Calculations on an O atom (bonded to 3 In and 1 Ga; to 1 In, 1 Ga and 1 Zn without the defect; 2.49 Å from the defect) at interstitial H (charge -1; as H on metal; nearest metals Ga at 1.8 Å, Zn at 1.9 Å, In at 2.0 Å, Ga at 3.3 Å and Zn at 3.7 Å) in amorphous indium gallium zinc oxide with an atomic ratio of In:Ga:Zn = 2:2:1 with LAK on r2SCAN geometries (remark: such values missed their lab check; a learned potential made the glass; usually not the lowest form at this charge) yield a ¹⁷O C_Q of -3.12 MHz.

Calculations on an O atom (neighbours Ga at 1.84 Å (which has 4 O), Ga at 1.93 Å (5 O), In at 2.11 Å (5 O); 2.54 Å from the defect) at an O vacancy holding one H (charge +1; as H on metal; the missing O was bonded to 1 In, 1 Ga and 1 Zn; nearest metals Zn at 1.9 Å, In at 2.2 Å, Zn at 2.7 Å, Ga at 2.9 Å and In at 3.2 Å) in a-InGaZnO4 at a low density of 5.24 g/cm³ with r²SCAN (remark: such values missed their lab check; a learned potential made the glass) yield a ¹⁷O C_Q of 3.55 MHz and an EFG asymmetry parameter η of 0.22.

With r²SCAN, we obtain for an O atom (bonded to 2 Ga and 2 Zn; 2.82 Å from the defect) at an O vacancy holding one H (charge +1; as H on metal; the missing O was bonded to 1 In and 2 Ga; nearest metals In at 1.9 Å, Ga at 2.4 Å, Ga at 2.7 Å, Zn at 3.2 Å and Zn at 3.3 Å) in amorphous indium gallium zinc oxide with an atomic ratio of In:Ga:Zn = 2:1:1 (remark: such values missed their lab check; a learned potential made the glass; the sign means little, as η is near 1) a ¹⁷O C_Q of 3.04 MHz and an EFG asymmetry parameter η of 0.99.

Calculations on an O atom (bonded to 2 In and 2 Ga; 2.74 Å from the defect) at an O vacancy (charge +2; the missing O was bonded to 1 In, 2 Ga and 1 Zn; nearest metals In at 2.2 Å, Ga at 2.2 Å, Ga at 2.4 Å, Zn at 3.1 Å and Ga at 3.2 Å) in amorphous indium gallium zinc oxide with an atomic ratio of In:Ga:Zn = 4:2:3 with HSE06 on r2SCAN geometries (remark: such values missed their lab check; a learned potential made the glass; the structure isn't a minimum in HSE06) yield a ¹⁷O C_Q of -2.16 MHz.

Calculations on an O atom (of a hydroxyl; neighbours In at 2.29 Å (which has 6 O), In at 2.32 Å (5 O), In at 2.37 Å (4 O); H at 0.977 Å; 0.98 Å from the defect) at interstitial H (charge -1; as a hydroxyl; nearest metals In at 2.7 Å, In at 2.8 Å, In at 2.8 Å, Ga at 2.9 Å and Zn at 3.3 Å) in amorphous indium gallium zinc oxide with an atomic ratio of In:Ga:Zn = 3:1:2 with LAK on r2SCAN geometries (remark: such values missed their lab check; a learned potential made the glass; it may ionize in a larger cell; metals trap two of the electrons, and in HSE06 such forms are almost never as stable as charge +1) yield a ¹⁷O C_Q of -6.09 MHz and an EFG asymmetry parameter η of 0.19.

Calculations on an O atom (bonded to 1 In, 2 Ga and 1 Zn at 1.87 to 2.36 Å) in amorphous In-Ga-Zn oxide (In:Ga:Zn = 3:1:1) (defect-free, quenched sample 2) with LAK on r2SCAN geometries (remark: such values missed their lab check; a learned potential made the glass) yield a ¹⁷O C_Q of 2.09 MHz.

With HSE06 on r2SCAN geometries, we obtain for an O atom (bonded to 3 Ga; 2.46 Å from the defect) at an O vacancy holding one H (charge -1; as H on metal; the missing O was bonded to 3 Ga; nearest metals Ga at 1.3 Å, Ga at 1.6 Å, Ga at 2.6 Å, Ga at 3.5 Å and Ga at 3.5 Å) in amorphous Ga2O3 (remark: such values missed their lab check; a learned potential made the glass; metals trap two of the electrons, and in HSE06 such forms are almost never as stable as charge +1) a ¹⁷O C_Q of 4.59 MHz.

With r2SCAN with semicore states, we obtain for an O atom (bonded to 1 Ga and 2 Zn at 1.80 to 1.94 Å) (the lower in coupling of 2 such) in amorphous indium gallium zinc oxide with an atomic ratio of In:Ga:Zn = 1:3:2 (non-defective cell, melt-quench realization 4) (remark: such values missed their lab check; a learned potential made the glass) a ¹⁷O C_Q of 5.10 MHz.

With r2SCAN with semicore states, we obtain for an O atom (bonded to 2 In and 2 Zn at 2.06 to 2.28 Å) in amorphous indium gallium zinc oxide with an atomic ratio of In:Ga:Zn = 5:1:6 (non-defective cell, melt-quench realization 3) (remark: such values missed their lab check; a learned potential made the glass) a ¹⁷O C_Q of -2.45 MHz.